DFT results

V11Co (space group Immm) was studied in PET-OMat-S (machine-learned potential), where its bulk modulus B0 equals 180 GPa.